Simulation summary

lanthanum tin oxide (La2SnO) (P4/nmm) by r2SCAN+rVV10 -> theoretical density 6.51 g/cm^3, energy above the lowest-energy combination of other phases -10 meV per atom, cohesion energy 5.81 eV per atom, density of states at the Fermi level 0.27 per eV per atom